* Al$_{3}$Ni$_{2}$ intermetallic, (0001) slab, ~10 Å thick: PBE electronic density of states near the Fermi level (within about 0.2 eV) 0.252 states/eV per atom
* 6H-ZnS (P63mc), (10-10) surface, 4.4 Å film: r2SCAN E$_{vac}$ − E$_{CBM}$ 4.0 eV [observed: ZnS (zincblende, F-43m): electron affinity = 3.9 eV]
* ordered HfSi$_{0.5}$Ge$_{0.5}$O$_{4}$ (#65): r2SCAN speed of sound (shear waves, polycrystal) 4.152 km s⁻¹, Debye temperature Θ$_{D}$ from the average sound velocity 627.9 K
* hafnium diselenide (#164), point defect In$_{\mathrm{Hf}}$, (0001)-oriented, in-plane biaxial strain of -1.5%, 1 of 9 sites doped: PBE+D3(BJ) ΔE$_{sub}$ 3.6 eV
* MgCuAs (P4/nmm), neutral As interstitial, 24-atom cell: PBE maximum host-atom displacement Δr$_{max}$ 0.638 angstrom
* PbCl2 (Fm-3m), (110) surface, 7.3 Å film: RPBE (remark: doubtful: it includes the strain energy of another functional's geometry) E$_{surf}$ 0.1 J m⁻²
* CuCrS2 (R3m), neutral S-on-Cu antisite, 28-atom cell: LDA computed HOMO-LUMO energy gap ΔE$_{HL}$ 0.000 eV
* Na2LiSbO4 (P-6m2), Zn substituting for Li, under -1% of biaxial strain in the (0001) plane (on the ordered crystal's own axes), 1 in 4: PBE+D3 (remark: doubtful: it includes the strain energy of another functional's geometry) ΔE$_{sub}$ -0.4 eV
* tin silicide SnSi$_{2}$ (#12), point defect As$_{\mathrm{Sn}}$ (next to 1 Si and 3 Sn), 25% As-doped: r2SCAN electronic density of states near the Fermi level (within about 0.4 eV) 0.240 states/eV per atom
* ordered MoSe$_{0.75}$Te$_{1.25}$ (#8), neutral point defect V$_{\mathrm{Mo}}$ (site 4 of 4), 24-atom host supercell: rVV10 average displacement of first-nearest-neighbor atoms away from the defect site 0.059 angstrom, maximum host-atom displacement Δr$_{max}$ 0.460 angstrom
* molybdenum mononitride (#194), point defect P$_{\mathrm{N}}$, 1/16 substitution: LDA electronic density of states near the Fermi level (within about 0.4 eV) 0.425 states/eV per atom
* AgCuNiSn intermetallic, (110) slab, approximately 9 Å thick, with Au on the outermost Sn sites: PBEsol electronic density of states near the Fermi level (within about 0.2 eV) 0.485 states/eV per atom
* Zn$_{3}$SSe$_{2}$ (#186), (10$\bar{1}$0) slab, film thickness 6.9 Å: HSEsol E$_{vac}$ − E$_{CBM}$ 3.6 eV
* ordered AgSbTe$_{1.5}$Se$_{0.5}$ (#139): PBEsol electronic density of states near the Fermi level (within about 0.4 eV) 0.392 states/eV per atom
* InB$_{2}$P$_{3}$ (#146), point defect Sn$_{\mathrm{B}}$ (4-fold site), 12.5% Sn-doped: PBE computed HOMO-LUMO energy gap ΔE$_{HL}$ 0.000 eV, computed largest gap near E$_{F}$ 0.238 eV
* Ga3Al2AsSb4 (Imm2), neutral Sb vacancy (site 1 of 4), 50-atom cell, from the pure elements: PBEsol defect formation energy 2.9 eV
* magnesium aluminate (#74), point defect Zn$_{\mathrm{Al}}$ (6-fold site), 1/8 substitution: r2SCAN computed largest gap near E$_{F}$ 4.872 eV, computed HOMO-LUMO energy gap ΔE$_{HL}$ 0.000 eV
* NbSSe (#187), point defect Bi$_{\mathrm{Nb}}$ (next to 6 S), 1/8 substitution: r2SCAN electronic density of states near the Fermi level (within about 0.4 eV) 0.522 states/eV per atom
* In2PSb (Pmn21): PBE (remark: doubtful) isotropic shear modulus μ (Hill approximation) 24.21 GPa, polycrystalline Young's modulus (Hill) 61.73 GPa, Hill-averaged Poisson ratio 0.275, hardness (Vickers, empirical estimate) 3.656 GPa, speed of sound (longitudinal, polycrystalline) 3.909 km s⁻¹, speed of sound (shear waves, polycrystal) 2.179 km s⁻¹
* Al$_{2}$NP (#166), (11$\bar{2}$0) slab, film thickness 4.7 Å: PBEsol mean distance to the closest neighbouring atom 2.084 angstrom, z$_{max}$ − z$_{min}$ of the slab's atomic positions 3.488 angstrom, shortest interatomic distance d$_{min}$ 1.905 angstrom
* scandium chloride (#148): LDA harmonic mean of the directional hole effective masses 1.380 m₀
* iron aluminum fluoride FeAlF$_{5}$ (#71), (100) slab, film thickness 3.6 Å: PET-OMat-S (machine-learned potential) E$_{surf}$ 0.5 J m⁻²
* NbMoSSe$_{3}$ (#156), neutral point defect Se$_{\mathrm{S}}$, 24-atom host supercell: PBE+D3(BJ) (remark: doubtful) electronic density of states near the Fermi level (within about 0.4 eV) 0.386 states/eV per atom
* ordered Sn$_{0.5}$Ge$_{0.5}$ (#166), point defect Ga$_{\mathrm{Sn}}$, 1/14 substitution: PBEsol ΔE$_{sub}$ 0.1 eV